Within r²SCAN+U, SrFe3(CO3)4 in R3 is found to have a zz component of the Sr electric-field-gradient tensor in its principal axis system of -3.58 ×10²¹ V/m², an electric field gradient asymmetry η at the strontium nucleus of 0.00, an absolute value of the nuclear quadrupole coupling constant of strontium of 26.4 MHz, a Sr NQR frequency ν_NQR (highest line) of 4.39 MHz, a zz component of the Fe electric-field-gradient tensor in its principal axis system of 19.5 ×10²¹ V/m² and an electric field gradient asymmetry η at the iron nucleus of 0.11.

Within r²SCAN+rVV10, ordered Cd₀.₂Zn₀.₈Te₀.₈Se₀.₂ in #44 is found to have an electron effective mass along the b axis of 0.12 m₀, an effective mass of electrons along the crystallographic c axis of 0.12 m₀ and an electron effective mass along a of 0.12 m₀.